Simulation summary

Within SevenNet-0 (machine-learned potential), YTh3P7Cl (Pm) (middle pair) is found to have a pair interaction energy (negative = attractive) of -0.130 eV.
AlNbO4(100) surface (Cmmm, #65) (9.5 Å slab) was studied in r2SCAN (remark: doubtful: it includes the strain energy of another functional's geometry), where its surface energy per unit area equals 2.49 J m-2.
A 2D slab of hexagonal GaTe (4 monolayers) was studied in PBE+D3(BJ), where its ionization energy equals 4.61 eV. When GaTe (C2/m) is measured, the ionisation energy is 4.95 eV.
Within PET-OMat-S (machine-learned potential), GeIn2Te4 (R3m, #160) (remark: doubtful: it includes the strain energy of another functional's geometry) is found to have a formation enthalpy of -0.20 eV/atom.
Within PBEsol, a neutral interstitial H atom in SiGe (P3m1, #156) (32-atom supercell) is found to have a maximum host-atom displacement Δr_max of 0.437 Å.
Within r2SCAN, Sr replacing La in LaRu2P2 (I4/mmm, #139) (1/5 substitution) is found to have an average DOS within approximately ±0.4 eV of the Fermi level of 0.448 states/eV per atom.
Within r2SCAN, Ni substituting for Co in MnCo2Ge (Fm-3m) (25% Ni) is found to have an average DOS within approximately ±0.4 eV of the Fermi level of 0.247 states/eV per atom, a total magnetization of the cell of 11 Bohr magnetons and a largest single-site spin moment (m_max) of 3.393 Bohr magnetons.
The (11-20) surface plane of nickeline (NiAs) (P63/mmc, #194) (5.5 Å slab) was studied in vdW-DF-cx (remark: doubtful: it includes the strain energy of another functional's geometry), where its surface energy per unit area equals 1.38 J m-2.
Within PBE, Fe replacing Cu (site 3 of 3) in PtCu5 (P-3m1, #164) (dopant: Fe, 20%) is found to have an average DOS within approximately ±0.4 eV of the Fermi level of 0.816 states/eV per atom.
Within BLYP, GeSiCSn (R3m, #160) (remark: doubtful: it includes the strain energy of another functional's geometry) is found to have a formation enthalpy of 0.42 eV/atom.
NaBiSSe(11-20) surface (R3m, #160) (6.2 Å slab) was studied in PBE, where its surface energy per unit area equals 0.54 J m-2.
V2TaNbO8 (Immm) was studied in PET-OMat-S (machine-learned potential), where its maximum zone-centre vibrational frequency of the computational cell equals 764.1 cm-1 and its mixing enthalpy with respect to Cmmm VNbO4 and Cmmm VTaO4 equals -0.153 meV/atom.